Simulation summary

## Ca6AsP2Cl3 (C2/m)
r2SCAN+rVV10 results
nearest-neighbour Ca–P distance: 2.81 Å
nearest-neighbour Ca–As distance: 2.86 Å
nearest-neighbour Ca–Cl distance: 3.02 Å

## Pd3Te2Se2 (C2/m)
DFT (r2SCAN) results
ω_p: 3.33 eV
Fermi velocity v_F (rms): 4.61 ×10⁵ m/s
electrical resistivity times electron MFP: 22.3 ×10⁻¹⁶ Ω m²
minimum plasma frequency: 2.67 eV
Drude plasma energy (maximum over directions): 3.82 eV
ρ × λ (best axis): 18.2 ×10⁻¹⁶ Ω m²

## Ti5Ta4Nb (C2/m)
DFT (r2SCAN) results
mean Bader effective charge Q_B of Ti: 0.71 e
mean Bader effective charge Q_B of Ta: -0.79 e
mean Bader effective charge Q_B of Nb: -0.39 e

## Li4NiSbO6 (C2)
r2SCAN+U shifted to the HSE06 gap results
calculated excess of the optical onset over the energy gap: 0.11 eV
E_onset (direct absorption, α = 10/μm): 2.52 eV
absorption coefficient at 589 nm from direct transitions: 0.00 per μm
ideal PCE at 0.5 μm absorber thickness (direct transitions only): 6.6 %

## Co2AuS4 (Fd-3m)
DFT (r2SCAN) results
nearest-neighbour Co–S distance: 2.26 Å
nearest-neighbour Au–S distance: 2.39 Å

## YSb3Se6 (P2_1/m)
hybrid DFT (HSE06) results
calculated band-gap energy: 1.02 eV

## Ca4AuIn3 (P4/mmm)
DFT (r2SCAN) results
formation energy from the elements: -0.63 eV/atom

## CoRh2TeO8 (Cmmm)
r2SCAN+U results
maximum sphere-projected spin moment: 2.78 μ_B

## TlPdPuS3 (Cmcm)
DFT (r2SCAN) results
formation energy from the elements: -1.12 eV/atom

## hexagonal K2GeF6 (P6_3mc)
DFT (r2SCAN) results
electron effective mass m*: 0.67 m_0

## C14H23NOSi (P-1)
r2SCAN+rVV10 results
mean Bader effective charge Q_B of N: -1.29 e
mean Bader effective charge Q_B of H: 0.01 e
mean Bader effective charge Q_B of Si: 3.03 e
mean Bader effective charge Q_B of C: -0.05 e
mean Bader effective charge Q_B of O: -1.40 e

## Li3AuS2 (Ibam)
DFT (r2SCAN) results
stiffness matrix element C44: 19.7 GPa
stiffness matrix element C55: 19.9 GPa
stiffness matrix element C66: 38.1 GPa